Sc₂CSe [R3m, rhombohedral], (112̄0)-oriented surface, 5.7 Å thick layer
functional: PBE0
E_vac − E_VBM: 4.32 eV